1. ReMoS₄ (C2/m), ultrathin sheet, 1-layer slab: DFT-LDA workfunction 6.0 eV